First-principles data

| formula | symmetry | system | theory | remark | result |
|---|---|---|---|---|---|
| B3 aluminum antimonide | - | Br_Sb defect, 1 in 16 | DFT-r2SCAN | - | total spin magnetic moment of the cell 0.000 μB; largest atomic spin magnetic moment 0.000 μB |
| MgCd2ZnTe4 | Pm | Sb_Zn defect, 1 in 4 | PBEsol+D3(BJ) | doubtful | total spin magnetic moment of the cell 0.000 μB; largest atomic spin magnetic moment 0.000 μB |
| Pb3Hf2SnO9 | P3m1 | P_O defect (site 2 of 3), 1 in 18 | DFT-PBEsol | doubtful | total spin magnetic moment of the cell 0.125 μB; largest atomic spin magnetic moment 0.054 μB |
| Ba4PdP2 | I-42d | Ir substituting for Pd, 1 in 4 | DFT-r2SCAN | doubtful | total spin magnetic moment of the cell 0.497 μB; largest atomic spin magnetic moment 0.048 μB |
| boron disulfide | P21/c | C_B defect (site 2 of 2), 1 in 8 | PBEsol+D3 | - | total spin magnetic moment of the cell 1 μB; largest atomic spin magnetic moment 0.269 μB |
| Mn3SnC | Pm-3m | Ge_C defect, 1 in 8 | DFT-PBEsol | doubtful | total spin magnetic moment of the cell 27.75 μB |
| AgCu2PS4 | Pmn21 | Te_Cu defect, 1 in 8 | DFT-PBEsol | doubtful: the moment doesn't fit the electron count, so bands are partly filled on this k-mesh | total spin magnetic moment of the cell 0.730 μB; largest atomic spin magnetic moment 0.139 μB |
| Ca3V2O8 | C2/m | Pt substituting for V, 1 in 8 | PBEsol+U | - | total spin magnetic moment of the cell 3 μB; largest atomic spin magnetic moment 1.144 μB |
| arsenic(V) sulfide | Fdd2 | Cl_S defect (next to 2 As), 1 in 30 | DFT-r2SCAN | - | total spin magnetic moment of the cell 1 μB; largest atomic spin magnetic moment 0.376 μB |
| Zr2FePtSb2 | I-42d | Mn_Fe defect, 1 in 4 | optPBE-vdW | - | total spin magnetic moment of the cell 1 μB; largest atomic spin magnetic moment 0.966 μB |
| B-niobia | - | Lu_Nb defect, 1 in 8 | DFT-PBEsol | - | total spin magnetic moment of the cell 2 μB; largest atomic spin magnetic moment 0.586 μB |
| LiLa2FeO6 | R-3 | Ir_Fe defect, 1 in 4 | PBEsol+SOC | not the ground state; doubtful: the moment doesn't fit the electron count, so bands are partly filled on this k-mesh | total spin magnetic moment of the cell 8.067 μB; largest atomic spin magnetic moment 2.244 μB; largest absolute orbital contribution to an atom's magnetic moment 0.178 μB |